1. amorphous InGaZnO4 (cooled at 270 K/ps), Zn atom (bonded to 4 O; 3.90 Å from the defect) at an O vacancy (charge 0; the missing O was bonded to 2 In and 1 Zn; nearest metals Zn at 1.7 Å, In at 1.9 Å, In at 2.4 Å, Zn at 2.9 Å and Zn at 3.1 Å): HSE06 on r2SCAN geometries (remark: such values missed their lab check; a learned potential made the glass) C_Q (e²qQ/h) of ⁶⁷Zn -28.4 MHz